DFT results

Q: What does DFT (r2SCAN) give for diffusion of Al along the Σ11 (113)[11̄0] symmetric tilt GB in fcc Cu (remark: this method missed its lab check)?
A: The Q ∥ [11̄0] (incl. any defect formation) is 1.33 eV, the Q ∥ [332̄] (incl. any defect formation) is 1.81 eV, the minimum activation energy over directions, referenced to bulk diffusion is -0.55 eV and the lowest grain-boundary diffusion activation energy relative to bulk, including the segregation energy is -0.64 eV.